With PET-OMAD-S (machine-learned potential), we obtain for Cu1 Ge3 Sr1 (#107) (lattice parameters set to SrPdGe₃ values) a Voigt–Reuss–Hill shear modulus of 22.71 GPa, an E_VRH of 60.05 GPa, an elastic tensor component C11 of 78.48 GPa, an elastic tensor component C12 of 58.09 GPa, an elastic tensor component C13 of 37.23 GPa and an elastic tensor component C33 of 85.76 GPa. With PET-OMAD-S+D3(BJ) (machine-learned potential), we obtain for BeCd3TeS3 (Amm2) a Voigt–Reuss–Hill shear modulus of 19.89 GPa, an E_VRH of 54.04 GPa, a Poisson's ratio from the Hill-averaged bulk and shear moduli of 0.358, a v_L (polycrystal) of 4.198 km/s, a transverse elastic wave velocity in the polycrystal of 1.972 km/s and an elastic-constant Debye temperature T_D of 231.9 K. With MACE-MPA-0 (machine-learned potential), we obtain for Ba1 Mg1 O2 (#123) a Voigt–Reuss–Hill shear modulus of 52.14 GPa, an E_VRH of 130.9 GPa, an elastic tensor component C11 of 139.7 GPa, an elastic tensor component C12 of 60.14 GPa, an elastic tensor component C13 of 52.78 GPa and an elastic tensor component C33 of 198.7 GPa. With PET-MAD-S 1.6 (machine-learned potential), we obtain for CsSnH (P21/m) a Voigt–Reuss–Hill shear modulus of 7.73 GPa, an E_VRH of 19.00 GPa, a Poisson's ratio from the Hill-averaged bulk and shear moduli of 0.229, a v_L (polycrystal) of 2.322 km/s, a transverse elastic wave velocity in the polycrystal of 1.376 km/s and an elastic-constant Debye temperature T_D of 139.7 K. With PET-OMat-S (machine-learned potential), we obtain for Ca1 Co7 O12 (#204) (remark: not the ground state) a Voigt–Reuss–Hill shear modulus of 78.76 GPa, an E_VRH of 206.6 GPa, an elastic tensor component C11 of 298.7 GPa, an elastic tensor component C12 of 124.3 GPa, an elastic tensor component C44 of 73.60 GPa and a Poisson's ratio from the Hill-averaged bulk and shear moduli of 0.311. With PET-OMAD-S (machine-learned potential), we obtain for Ca1 Li1 (#221) a Voigt–Reuss–Hill shear modulus of 8.78 GPa, an E_VRH of 22.22 GPa, an elastic tensor component C11 of 24.63 GPa, an elastic tensor component C12 of 11.43 GPa, an elastic tensor component C44 of 10.62 GPa and a Poisson's ratio from the Hill-averaged bulk and shear moduli of 0.266. With SevenNet-0 (machine-learned potential), we obtain for Cd1 Ga2 O4 (#160) a Voigt–Reuss–Hill shear modulus of 32.36 GPa, an E_VRH of 90.75 GPa, an elastic tensor component C11 of 227.8 GPa, an elastic tensor component C12 of 124.7 GPa, an elastic tensor component C13 of 108.5 GPa and an elastic tensor component C33 of 253.3 GPa. With MACE-MPA-0+D3(BJ) (machine-learned potential), we obtain for Mg2 N4 Si1 Sn1 (#82) a Voigt–Reuss–Hill shear modulus of 73.52 GPa, an E_VRH of 189.0 GPa, an elastic tensor component C11 of 199.2 GPa, an elastic tensor component C12 of 111.1 GPa, an elastic tensor component C13 of 125.4 GPa and an elastic tensor component C33 of 198.4 GPa.